DFT (r2SCAN) gives MgZrPdAu (space group F-43m) a DOS at the Fermi level (SOC included) of 0.60 per eV per atom.
DFT (r2SCAN) gives Yb4Rh7Sb6 (space group Im-3m) an interband imaginary permittivity ε″ at 3 eV of 10 and an interband imaginary permittivity ε″ at 5 eV of 7.3.
r2SCAN + spin-orbit coupling gives CuNiPdSe4 (space group Imma) an orbital moment μ_L of Ni for spins parallel to the c axis of 0.045 μ_B, an orbital moment μ_L of Pd for spins parallel to the c axis of 0.003 μ_B, an orbital moment μ_L of Ni for spins parallel to the a axis of 0.050 μ_B and an orbital moment μ_L of Pd for spins parallel to the a axis of 0.005 μ_B.
r2SCAN+rVV10 shifted to the HSE06 gap predicts that Cs2ZnVS4 (space group Fddd) has a refractive index along the a axis at 589 nm of 2.33, an index of refraction for b-polarized light (589 nm) of 2.11 and a refractive index along the c axis at 589 nm of 2.13.
hybrid DFT (HSE06) predicts that FrMo3O8 (space group P-3m1) has a magnitude of the largest Mo magnetic moment within atomic spheres of 1.60 μ_B.
DFT (r2SCAN) predicts that SrMg2In2 (space group P4/nmm) has a bulk resistivity times mean free path along the axis where the product is largest of 28.6 ×10⁻¹⁶ Ω m².
DFT (r2SCAN) gives Y3Rh2Ag (space group P4/mmm) an Y 4d electron count per atom (filled states) of 2.0, an occupied Y 4d band center relative to the Fermi level of -2.33 eV, a Rh 4d electron count per atom (filled states) of 8.4, an occupied Rh 4d band center relative to the Fermi level of -2.51 eV, an Ag 4d electron count per atom (filled states) of 9.7 and an occupied Ag 4d band center relative to the Fermi level of -5.26 eV.
DFT (r2SCAN) predicts that La2RhPd3Ge4 (space group P-4m2) has a La 5d electron count per atom (filled states) of 2.1, an occupied La 5d band center relative to the Fermi level of -2.60 eV, a La 4f electron count per atom (filled states) of 0.2, an occupied La 4f band center relative to the Fermi level of -2.01 eV, a Rh 4d electron count per atom (filled states) of 8.4 and an occupied Rh 4d band center relative to the Fermi level of -2.64 eV.